First-principles data

According to HSE06 fit to orders, Monte Carlo, BaSr2Tc3O9 (I4/mmm) (transition: Néel) has a Néel temperature from HSE06 energy mapping of 866 K.
At the HSE06 fit to orders, Monte Carlo level, Fe3O3(OH)3·H2O (P21) (transition: Néel) (remark: from a model that lacks a coupling along its rows) shows a Néel temperature from HSE06 energy mapping of 396 K.